Computed values

When trigonal ordered Mg0.25Zn0.75Se0.75Te0.25 [P3m1] is calculated with MS1 (remark: doubtful: it includes the strain energy of another functional's geometry), the enthalpy of formation is -0.76 eV/atom. We ran HSE06 on tetragonal ordered Ba5Mg0.5Cd0.5 [I4/mmm] and found that its enthalpy of formation is -0.05 eV/atom.